{"formula": "Zr2CoGe", "sg": "Pmn21, #31", "xc": "DFT (r2SCAN)", "electrons per atom (filled shells, Zr 4d)": 3.1, "band centre from the Fermi level (filled shells, Zr 4d) [eV]": -2.00, "electrons per atom (filled shells, Co 3d)": 7.8, "band centre from the Fermi level (filled shells, Co 3d) [eV]": -2.09, "electrons per atom (filled shells, Ge 4s)": 1.4, "band centre from the Fermi level (filled shells, Ge 4s) [eV]": -9.17}
{"formula": "rubidium hexafluorobismuthate", "sg": "R-3, #148", "xc": "DFT (r2SCAN)", "field gradient Vzz (Rb) [×10²¹ V/m²]": 3.25, "field gradient's asymmetry (Rb)": 0.00, "quadrupole coupling size (Rb) [MHz]": 10.5, "highest NQR line (Rb) [MHz]": 5.25, "field gradient Vzz (Bi) [×10²¹ V/m²]": -7.19, "field gradient's asymmetry (Bi)": 0.00}
{"formula": "CaMgAgSn2", "sg": "I-4m2, #119", "xc": "DFT (r2SCAN)", "electrons per atom (filled shells, Ag 4d)": 9.8, "band centre from the Fermi level (filled shells, Ag 4d) [eV]": -5.23, "electrons per atom (filled shells, Sn 5s)": 1.6, "band centre from the Fermi level (filled shells, Sn 5s) [eV]": -7.80, "electrons per atom (filled shells, Sn 5p)": 3.8, "band centre from the Fermi level (filled shells, Sn 5p) [eV]": -2.57}
{"formula": "Sr2MgCu3As4", "sg": "P-4m2, #115", "xc": "DFT (r2SCAN)", "absorption of a small sphere in water (400 to 700 nm) [μm²/μm³]": 11, "absorption of a small sphere in water (700 to 1350 nm) [μm²/μm³]": 12}
{"formula": "Ba2CuAuN", "sg": "P4/mmm, #123", "xc": "r²SCAN+rVV10", "plasma frequency [eV]": 3.85, "rms Fermi velocity [×10⁵ m/s]": 4.63, "resistivity times mean free path [×10⁻¹⁶ Ω m²]": 17.2, "lowest plasma frequency [eV]": 3.46, "highest plasma frequency [eV]": 4.52, "resistivity times mean free path along best axis [×10⁻¹⁶ Ω m²]": 12.0}
{"formula": "KMo3S3", "sg": "P63/m", "xc": "DFT (r2SCAN)", "states at the Fermi level per eV per atom of its element (Mo 4d)": 0.013, "states at the Fermi level per eV per atom of its element (S 3p)": 0.002}
{"formula": "Mo3PtCuN", "sg": "P213", "xc": "DFT (r2SCAN)", "states at the Fermi level per eV per atom of its element (Mo 4d)": 0.45, "states at the Fermi level per eV per atom of its element (Pt 5d)": 0.24, "states at the Fermi level per eV per atom of its element (Cu 3d)": 0.12, "states at the Fermi level per eV per atom of its element (N 2p)": 0.058}
{"formula": "Sc2NbPd9", "sg": "P4/mmm, #123", "xc": "DFT (r2SCAN)", "electrons per atom (filled shells, Sc 3d)": 1.7, "band centre from the Fermi level (filled shells, Sc 3d) [eV]": -2.67, "electrons per atom (filled shells, Nb 4d)": 4.0, "band centre from the Fermi level (filled shells, Nb 4d) [eV]": -3.31, "electrons per atom (filled shells, Pd 4d)": 9.3, "band centre from the Fermi level (filled shells, Pd 4d) [eV]": -3.09}